{"formula": "CH2C(O)CHC(CH)O on O-precovered Ru(0001) (3.9 O/nm²)", "case": "1.02 nm² cell", "xc": "rev-vdW-DF2", "net QTAIM charge on the adsorbate [e]": -1.12, "change in work function due to adsorption [eV]": -0.21, "maximum harmonic vibrational wavenumber of the adsorbate [1/cm]": 3106}
{"formula": "IGZO", "sg": "R3m", "case": "point defect Co_Zn", "xc": "DD-RSH-CAM", "remark": "this method missed its lab check on levels", "zero-phonon transition energy for hole capture by the q = 0 defect [eV]": 2.60, "Franck–Condon shift for hole capture at charge 0 [eV]": 1.21, "average vibrational quantum for hole capture by a center of charge 0 [meV]": 67, "lower-bound Huang-Rhys factor for capture of a hole by the defect with charge 0": 18.0, "ΔE_b (classical, nonradiative hole capture, q = 0) [eV]": 0.40, "emission maximum assuming radiative hole capture by a center of charge 0 [eV]": 1.39}
{"formula": "adsorbate-free W(110)", "case": "C atom (in C6H15O3Si; bonded to 3 H and C; one of 3 alike) of reacted Si(OEt)4 (split into C6H15O3Si (on W) and C2H5O (on W)), coverage 0.88 per nm²", "xc": "r²SCAN on r²SCAN+rVV10 geometries", "remark": "other products may be lower", "ground-state QTAIM charge of C [e]": -0.02, "q_Bader(C) with the core hole (hole charge included) [e]": -1.12, "ΔN_Bader of the adsorbate (core-hole state minus ground state, overestimates charge transfer)": 0.48, "peak-to-peak variation of the initial-state carbon 1s shift among like atoms [eV]": 0.31}
{"formula": "wurtzite AlN with B on 25% of the cation sites, with the dopants confined to every second basal plane", "case": "stress-free, Al36B12N48 cell, lowest unconstrained path found for polarization reversal in 48 formula units", "xc": "DFT-r2SCAN", "remark": "not checked against measurements", "transition-state energy for polarization switching, relative to the initial polar state [meV per formula unit]": 62.1}
{"formula": "gaseous Al(CH2SiH2CH2SiH2CH3)(CH3)2", "xc": "ωB97X-D3(BJ)", "μ [D]": 1.85}
{"formula": "Pt(111)/wz-Al0.86Sc0.14N(0001)/Pt(111) heterostructure under short-circuit conditions", "case": "8 cation planes thick, ordered alloy with zigzag chains of the rarer cation, fcc Pt strained to fit the film, abrupt single-domain model", "xc": "r²SCAN+rVV10", "remark": "not checked against measurements", "normal component of the electric field within the film (negative if directed against the polarisation) [MV/cm]": 1.3}
{"formula": "interstitial O2 molecule in a-InZnO with In:Zn = 5:1", "case": "at a site beside a void where it rests at charge 0 as a triplet O2 molecule, with O bonded to In at 2.64 Å, and O bonded to In at 2.47 Å", "xc": "DFT-HSE06", "remark": "a learned potential made the glass; not checked against measurements, and a related check on crystals missed; one site in one model; includes a lasting rearrangement of the glass", "E_c − ε(0/2-) [eV]": 0.23, "E_c − ε(-/2-) [eV]": -0.10}
{"formula": "titanium substituting for a single nickel atom 0.7 Å beneath the nickel-terminated (100) surface of delta-Ni2Si", "case": "axes b < a < c", "xc": "BEEF-vdW on rescaled rev-vdW-DF2 geometries", "remark": "the same calculation in rev-vdW-DF2 missed its lab check on pure metals; the clean slab may be magnetic; a host atom moved far off its site", "ΔE for host + Ti(s) → host with Ti replacing one Ni + Ni(s, ferromagnetic) [eV]": 0.61}
{"formula": "[Zn(C4H4O6)(H2O)5]⁰(aq)", "case": "octahedral, singlet, ligand bound by 1 carboxyl O, protonated at alcohol O ×2; ligand, in any protonation state: L-tartrate", "xc": "B3LYP-D4/C-PCM with no outer waters", "length of the O–H bond to the most positive H atom [Å]": 0.971, "zero-point energy correction [kJ mol⁻¹]": 564.7, "CN of Zn": 6}
{"formula": "cluster of 2 Pd atoms on Cu(100)", "case": "lowest form found, unreacted with the surface", "xc": "DFT-PBEsol", "remark": "the same calculation in r2SCAN+rVV10 missed its lab check", "energy per atom to break the cluster up completely into isolated adatoms on the surface [eV]": 0.14, "energy to remove one atom from the cluster as an isolated adatom [eV]": 0.28, "excess energy per atom relative to the bulk metal [eV]": 0.39, "energy released per atom on forming the adsorbed cluster from free gas-phase atoms (positive if exothermic) [eV]": 4.06}
{"formula": "4H-carborundum", "case": "point defect Se_C, in its lowest form at each charge", "xc": "DFT-HSE06", "remark": "its two charges lie on unlike sites or axes; not checked against measurements", "ε(2+/+) − E_v [eV]": 2.47, "dε(+2/+1)/dP, referenced to the VBM [meV/GPa]": 5, "linear pressure coefficient of E_CBM − ε(+2/+1) [meV/GPa]": -3}
{"formula": "gas-phase reaction YCl3(NH3) → YCl3 + NH3", "xc": "PBE0-D3(BJ)", "remark": "not checked against measurements", "bond dissociation energy at 298 K (as an enthalpy) [kJ mol⁻¹]": 142.1, "ΔS_rxn at 298 K and 1 bar [J/(mol K)]": 130}
{"formula": "beta-Si3N4", "sg": "P63/m", "case": "Rh on Si's site, with the pure elements as reservoirs", "xc": "rev-vdW-DF2 with HSE06 band edges", "remark": "not checked against measurements", "defect formation energy with E_F halfway between the VBM and CBM [eV]": 7.01, "most stable charge state with the Fermi level at midgap [e]": -1}
{"formula": "amorphous SiO2 with 4.1×10¹⁴ OH/cm²", "case": "reaction [C2F3O2]* + Hf(NMe2)4 → NMe2* + [C2F3O2]Hf(NMe2)3 (Hf(NMe2)4 = tetrakis(dimethylamido)hafnium) at a full inhibitor layer of CF3COOH (bound by CF3COOH + OH* → C2O2F3* + H2O; 3.4 per nm²), 1.45 nm² cell, gas at 10 Pa", "xc": "transition-state theory on optB88-vdW//r²SCAN+rVV10", "remark": "not checked against measurements; a higher saddle may lie on the way; from a constrained structure, not a true saddle; one patch of a glass that a learned potential made; the by-product is still bonded; the slab has a lower form; with estimated vibrations", "lg(k_rev/s⁻¹), T = 250 °C": 8.1}
{"formula": "gas-phase dissociative electron attachment e⁻ + CF3OCF=CF2 → CF3O + C2F3⁻", "case": "parent molecule: perfluoro(methyl vinyl ether)", "xc": "PBE0-D3(BJ)//ωB97X-D3(BJ)", "remark": "not checked against measurements", "thermodynamic energy threshold E_thr at 0 K [eV]": 2.50}
{"formula": "otherwise H-passivated Ge(001)-2×1 surface with Si as the topmost atomic layer", "case": "reaction Cl* + H* → HCl(g) (recombinative desorption; both atoms leave one Si atom) with both atoms from the first of two neighbouring top atoms that aren't dimerised (SiH-Cl and SiH-H), 2.56 nm² cell", "xc": "RPBE//r²SCAN+rVV10", "remark": "not checked against measurements", "reaction energy including product desorption [eV]": 1.90, "energy change of reaction up to the adsorbed products [eV]": 1.79, "E_des of the gaseous product [eV]": 0.11}
{"formula": "α-aluminium oxide", "sg": "R-3c", "case": "point defect P_O, charge -1, no free-carrier scattering, 1e20 defects/cm³, averaged over directions", "xc": "r²SCAN + T-matrix and Boltzmann transport", "remark": "this method missed its lab check on dopants that give free carriers; the defect's scattering is probably a little low", "lattice thermal conductivity κ_L at 200 K [W/(m K)]": 48.1, "lattice thermal conductivity κ_L at 400 K [W/(m K)]": 21.6, "lattice thermal conductivity κ_L at 600 K [W/(m K)]": 14.8}
{"formula": "Y-Nb co-doped m-HfO2 (P21/c), 12.5 cat% Y and 12.5 cat% Nb", "case": "stress-free, one quasi-random Hf24Y4Nb4O64 cell", "xc": "r²SCAN+rVV10", "effective number of nearest neighbors of O": 3.4, "average first-shell bond length of O [Å]": 2.125}
{"formula": "aqueous cleavage of the Si-O bond of Si(CH3)(OH)2-OSiH3 (a cluster model of a low-k organosilicate) by water (helped by F⁻)", "case": "3 further explicit waters, etchant at 1 mol/L, associative path", "xc": "r²SCAN-D4/SMD//B3LYP-D4", "remark": "this method missed its lab check; the change with temperature is unreliable; a lower path may exist", "log10 of the Eyring rate constant per bond (s⁻¹) at 80 °C and 1 M etchant": -2.7}
{"formula": "reaction Rh(Me-amd)(CO)2(g) + N2H4(g) → Rh(s) + 4 HCN(g) + 2 CO(g) + 9/2 H2(g)", "case": "Me-amd: N,N'-dimethylacetamidinate", "xc": "ωB97M(2) with measured sublimation enthalpies", "remark": "the same calculation in ωB97M-V missed its lab check", "Δ_rH(298 K) [eV]": 4.89}
{"formula": "amorphous In-Ga-Zn oxide (In:Ga:Zn = 1:1:2)", "case": "O atom (bonded to 2 Ga and 1 Zn at 1.82 to 1.95 Å), defect-free, quenched sample 1", "xc": "DFT-r2SCAN", "remark": "such values missed their lab check; a learned potential made the glass", "¹⁷O NMR quadrupolar coupling parameter C_Q [MHz]": 4.83, "electric field gradient asymmetry parameter": 0.66}
{"formula": "amine-functionalized monoclinic HfO2(001) bearing 3.8 bridging NH2 and 3.8 bridging OH groups per square nanometer", "case": "reaction BuSH → SBu* + H* (by S-H scission; BuSH = butanethiol), 1.06 nm² cell, gas at 10 Pa", "xc": "transition-state theory on rev-vdW-DF2//r²SCAN+rVV10", "remark": "this method missed its lab check on sticking probabilities; the product can fall back, so it assumes a further step that takes 1 s; the slab has a lower form; with estimated vibrations", "common logarithm of the net per-site reaction rate in s⁻¹ at 150 °C, competition from other reactions ignored": -7.8, "common logarithm of the net per-site reaction rate in s⁻¹ at 250 °C, competition from other reactions ignored": -9.0, "common logarithm of the net per-site reaction rate in s⁻¹ at 350 °C, competition from other reactions ignored": -9.8, "common logarithm of the net per-site reaction rate in s⁻¹ at 450 °C, competition from other reactions ignored": -10.4}
{"formula": "gas-phase dissociative ionization e⁻ + GeH3(NHtBu) → GeH2(NHtBu) + H⁺ + 2 e⁻", "xc": "ωB97M-V//ωB97X-D3(BJ)", "remark": "not checked against measurements", "thermodynamic energy threshold E_thr at 0 K [eV]": 16.82}
{"formula": "gaseous SbH2Cl", "case": "name: chlorodihydridoantimony", "xc": "binary-encounter-Bethe (BEB) theory on Hartree-Fock orbitals with an ωB97M-V threshold", "remark": "not checked against measurements", "total electron ionization (EI) cross-section maximum [Å²]": 8.53, "energy of the electron-impact ionisation cross-section maximum [eV]": 60}